At the MACE-MPA-0 (machine-learned potential) level, Al3 Pd3 Sc2 in P4̄m2 shows a Hill-averaged shear modulus G_H of 37.38 GPa, an E_VRH of 101.1 GPa, a C11 of 145.3 GPa, a C12 of 111.2 GPa, a C13 of 89.85 GPa and a C33 of 158.5 GPa.